Task: estimate the r2SCAN, against HSE06's band edges result for Ni on Cu's site in Li6Cu4MgZn4Si5S20 [I-4].
Answer: donor level below the CBM 2.64 eV, acceptor level above the VBM 2.72 eV, distance of the deepest charge transition level from the closer band edge 0.95 eV, acceptor-related photoluminescence band maximum ħω_max 2.35 eV and classical capture barrier height in the configuration coordinate diagram 4.89 eV

Experimentally, WO3 (P21/c) has a density of 7.16 g/cm³ (crystalline, approximate).
Q: What does r2SCAN+U give for tetragonal tungsten trioxide (WO3) [P41212]?
A: The ρ is 5.69 g/cm^3 and the decomposition energy (negative if stable) is 33 meV/atom.

Task: estimate the r²SCAN result for the (0001) facet of rhombohedral LuAl23B48 (lutetium aluminum boride) [R-3m].
Answer: surface energy per unit area 1.36 J m-2

Q: What does r2SCAN+rVV10 give for triclinic (N2O)(SO2F2)3 (102) [P1]?
A: The surface energy per unit area is 0.11 J m-2.

Q: What does r²SCAN give for orthorhombic Ti3C2N [Immm]?
A: The formation enthalpy is -1.34 eV per atom.

Task: estimate the r²SCAN result for cubic Tc2AlSi (technetium aluminum silicide) [Fm-3m].
Answer: ρ 7.88 g/cm^3, decomposition energy (negative if stable) 196 meV/atom, energy of cohesion 5.56 eV per atom and D(EF) 0.79 per eV per atom

Task: estimate the r²SCAN result for rhombohedral intermetallic Zr2WRe3 (21-31) [R-3m].
Answer: E_vac − EF 3.86 eV

Task: estimate the r²SCAN result for tetragonal AcNiGe (actinium nickel germanide) [I41md].
Answer: formation enthalpy -0.68 eV per atom